When the strontium silver oxide SrAg6O4 [Pnna] is calculated with HSE06, the theoretical band gap is 1.97 eV.
When the potassium terbium holmium sulfide K4Tb3HoS8 [R-3m] is calculated with r2SCAN+rVV10 (remark: 4f levels left out), the theoretical band gap is 2.60 eV.
When intermetallic Zr3Fe2Ga4 [C2/m] is calculated with r2SCAN, the theoretical band gap is 0.00 eV.
We ran HSE06 on the thallium calcium iridium oxide Tl2CaIrO6 [P2_1/c] and found that its theoretical band gap is 0.00 eV.
When Tl2CeNpSe4 [P2/m] is calculated with HSE06, the theoretical band gap is 1.77 eV.
We ran HSE06 on C19H17NO3 [P-1] and found that its theoretical band gap is 2.78 eV.
When the cesium rubidium vanadium sulfide CsRbVS3 [C2/m] is calculated with r2SCAN+rVV10, the theoretical band gap is 0.88 eV.
When C22H32N4O4 [P-1] is calculated with r2SCAN+rVV10, the theoretical band gap is 3.50 eV.
When the calcium molybdenum oxide Ca2Mo3O8 [P6_3mc] is calculated with HSE06, the theoretical band gap is 1.83 eV.
Measurements on BaCu2SnSe4 (Ama2) find a band gap of 1.72 eV (orthorhombic). We ran HSE06 on barium copper tin selenide [Ama2] and found that its theoretical band gap is 1.57 eV.
We ran HSE06 on lithium lead triiodide [P2_1/m] and found that its theoretical band gap is 3.34 eV.
We ran r2SCAN+rVV10 on Ba2LaGeS5 [Cmc21] and found that its theoretical band gap is 0.00 eV.
When Ag2AuPS4 [Fmm2] is calculated with HSE06, the theoretical band gap is 2.12 eV.
We ran r2SCAN+U on NiCr(PO4)2 [P2_1/m] and found that its theoretical band gap is 0.38 eV.
We ran r2SCAN on intermetallic Mg3Zn2Ga4 [C2/m] and found that its theoretical band gap is 0.00 eV.
We ran r2SCAN on the zirconium rhenium phosphide Zr9Re4P [P6_3/mmc] and found that its theoretical band gap is 0.00 eV.